DFT results

## elemental silicon (Si) (No. 227), ordered alloy with arsenic at a site fraction x = 1/32 on the silicon sublattice, electrically neutral I-43m cell of Si31As, shear loading along [11-2] on (111), fully relaxed apart from the imposed shear
r2SCAN results
d_min(Si–Si) at peak stress (neighbor pairs of the unstrained lattice): 2.33 angstrom
longest Si–Si bond length at peak stress (bonds as defined in the unstrained crystal): 2.43 angstrom
shortest interatomic distance d(Si–As) at the highest stress for pairs that were neighbours before straining: 2.4 angstrom
longest Si-As distance at maximum stress among pairs that are neighbours in the undeformed lattice: 2.51 angstrom

## tetragonal tungsten silicide
rev-vdW-DF2 results
minimum Si-Si distance: 2.595 angstrom
shortest silicon-tungsten distance: 2.624 angstrom
minimum W-W distance: 3.226 angstrom